{"formula": "Pt6Pd5Zr", "sg": "Immm", "xc": "DFT-r2SCAN", "ε″ (interband, 3 eV)": 14, "ε″ (interband, 5 eV)": 6.5}
{"formula": "Zn6Ir5Ni", "sg": "Cmmm", "case": "193Ir Mössbauer resonance", "xc": "DFT-r2SCAN", "average isomer shift relative to Ir metal [mm/s]": -1.09}
{"formula": "Cu2Pd6Si", "sg": "P4_2/mnm", "xc": "DFT-r2SCAN", "4d-projected electron count per Pd site in the occupied bands": 9.4, "centre of gravity of the occupied Pd 4d states with respect to the Fermi energy [eV]": -2.91, "3d-projected electron count per Cu site in the occupied bands": 9.8, "centre of gravity of the occupied Cu 3d states with respect to the Fermi energy [eV]": -2.22, "3p-projected electron count per Si site in the occupied bands": 2.6, "centre of gravity of the occupied Si 3p states with respect to the Fermi energy [eV]": -5.00}
{"formula": "CoNb4C2S4", "sg": "P2/m", "xc": "DFT-r2SCAN", "total magnetic moment per atom [μB/atom]": 0.0}
{"formula": "Ba2GeTe3", "sg": "C2/c", "xc": "r2SCAN+rVV10", "avg. Bader vol. (Ba) [Å^3]": 29.4, "avg. Bader vol. (Ge) [Å^3]": 24.6, "avg. Bader vol. (Te) [Å^3]": 49.6}
{"formula": "AgPt3Y2Si4", "sg": "P-4m2", "xc": "DFT-r2SCAN", "ε″ (interband, 0.5 eV)": 38, "ε″ (interband, 0.75 eV)": 27, "ε″ (interband, 1 eV)": 19, "ε″ (interband, 1.25 eV)": 22, "ε″ (interband, 1.5 eV)": 19, "ε″ (interband, 2 eV)": 9.8}
{"formula": "Bi2IrMg8", "sg": "C2/m", "xc": "DFT-r2SCAN", "bismuth electric field gradient (V_zz) [×10²¹ V/m²]": -6.16, "Bi quadrupolar asymmetry parameter η_Q": 0.99, "absolute value of the nuclear quadrupole coupling constant of bismuth [MHz]": 62.8, "highest nuclear quadrupole resonance frequency of bismuth [MHz]": 9.59}
{"formula": "AuCu6Si", "sg": "Amm2", "xc": "DFT-r2SCAN", "calculated energy gap [eV]": 0.0}
{"formula": "Ni2Co7Fe", "sg": "P-1", "xc": "DFT-r2SCAN", "Fe-3d N(E_F) per eV per Fe atom": 0.44, "Co-3d N(E_F) per eV per Co atom": 0.82, "Ni-3d N(E_F) per eV per Ni atom": 0.75}
{"formula": "Os2CeB2", "sg": "Fddd", "xc": "DFT-r2SCAN", "plasma frequency [eV]": 2.47, "square root of the mean-square Fermi velocity [×10⁵ m/s]": 1.91, "resistivity–mean free path product (ρλ) [×10⁻¹⁶ Ω m²]": 21.6, "lowest Drude plasma frequency [eV]": 1.90, "ħω_p (max) [eV]": 3.02, "product of bulk resistivity and mean free path (ρ_0λ) along the optimal axis [×10⁻¹⁶ Ω m²]": 17.6}
{"formula": "Os2Ba6ON6", "sg": "R-3", "xc": "DFT-r2SCAN", "m(Os) [μB]": 0.37}
{"formula": "PtCs2Br2Cl4", "sg": "I4/mmm", "xc": "r2SCAN + SOC", "VB spin splitting [meV]": 0.00, "valence-band linear Rashba/Dresselhaus spin-splitting coefficient [eV Å]": 0.00, "spin-orbit-induced spin splitting in the conduction band [meV]": 0.00, "spin-splitting parameter α of the conduction band [eV Å]": 0.00}
{"formula": "MoKH2Br8", "sg": "P-1", "xc": "r2SCAN+U+rVV10", "total magnetic moment per atom [μB/atom]": 0.1}
{"formula": "Re3Li4O8", "sg": "R-3m", "xc": "DFT-r2SCAN", "5d-projected electron count per Re site in the occupied bands": 4.7, "occupied Re 5d band centre relative to the VBM [eV]": -4.90, "2p-projected electron count per O site in the occupied bands": 5.0, "occupied O 2p band centre relative to the VBM [eV]": -5.42}
{"formula": "Ca2Rh4Sn3", "sg": "Cmce", "xc": "DFT-r2SCAN", "reflectance at a wavelength of 450 nm [%]": 49, "reflectance at a wavelength of 550 nm [%]": 55, "reflectance at a wavelength of 633 nm [%]": 59, "reflectance at a wavelength of 650 nm [%]": 60}
{"formula": "Sm2SnS5", "sg": "Pbam", "xc": "DFT-HSE06", "remark": "4f levels left out", "calculated energy gap [eV]": 0.8}